DFT results

When an unsupported 6-cation-layer Hf<sub>0.5</sub>Zr<sub>0.5</sub>O<sub>2</sub> (100) slab cleaved from the centrosymmetric orthorhombic Pbcn phase (indexed on a 4.9 × 5.7 × 5.2 Å cell, Hf and Zr in alternate planes, at +3% biaxial strain, bare) is calculated with r2SCAN+rVV10 (remark: this method missed its lab check), the Δd_1,2/d<sub>bulk</sub> (cation layers counted from the surface, average of both surfaces) is -0.5 %, the Δd_2,3/d<sub>bulk</sub> (cation layers counted from the surface, average of both surfaces) is -0.1 % and the Δd_3,4/d<sub>bulk</sub> (cation layers counted from the surface, average of both surfaces) is -0.1 %. We ran r2SCAN+rVV10 on an unsupported 8-cation-layer HfO<sub>2</sub> (110) slab cleaved from the monoclinic P21/c phase (with 2 × (O replaced by 2 F) on each face per 38 Å² cell) (remark: not checked against measurements) and found that its Δd_1,2/d<sub>bulk</sub> (cation layers counted from the surface, average of both surfaces) is 3.5 %, its Δd_2,3/d<sub>bulk</sub> (cation layers counted from the surface, average of both surfaces) is -2.1 %, its Δd_3,4/d<sub>bulk</sub> (cation layers counted from the surface, average of both surfaces) is 2.0 % and its Δd_4,5/d<sub>bulk</sub> (cation layers counted from the surface, average of both surfaces) is -1.0 %.